Simulation summary

GeSiO4 (Cmmm) | WC | calculated widest gap near the Fermi level: 2.648 eV | calculated gap between filled and empty levels: 2.648 eV
HfSiC2 (R3m, rhombohedral), point defect Si(C)⁰ (next to 3 Hf and 1 Si), 28-atom supercell | HSE06 (remark: doubtful: a label or description may not fit the structure that was computed) | calculated widest gap near the Fermi level: 0.309 eV | calculated gap between filled and empty levels: 0.000 eV